Simulation summary

* LaPtGe (space group Pnma), (101) surface: r²SCAN surface energy 0.78 J/m^2
* Ba-La-Bi compound Ba5LaBi3 (space group Fmmm, orthorhombic): GGA-PBE formation enthalpy -0.78 eV/atom
* Sr-Ir compound SrIr2 (space group Fd-3m, cubic): r²SCAN theoretical density 13.73 g/cc, cohesive energy per atom 5.67 eV/atom, electronic DOS g(E_F) 0.63 per eV per atom
* Li-Ce-Os compound LiCe2Os (space group Fm-3m, cubic), (100) surface, same facet, different termination: r2SCAN+rVV10 surface energy 1.13 J/m^2
* NaInSi2O6 pyroxene: r²SCAN theoretical density 4.13 g/cc, E_hull (compound itself excluded from the hull) -30 meV per atom, cohesive energy per atom 5.62 eV/atom; vs measured: density 4.13 g/cm³ (pyroxene, calculated from X-ray cell)
* SnSe grown at 570 °C (anion share 1) with Na at a doping level of 10^18.9 cm⁻³: HSE (33% exact exchange) defect energies in mass action base-10 logarithm of the hole concentration per cm³ 19.42, log10 of the compensating charge density in e/cm³ 15.16, μ − μ_sat -0.217 eV
* HgTiO3 (space group R-3c): HSE calculated E_gap 2.79 eV
* thulium copper arsenide TmCuAs2 (space group I4/mmm, tetragonal), (114) surface: PET-MAD MLIP molecular adsorption energy of H2 (MLIP-relaxed structures) -0.16 eV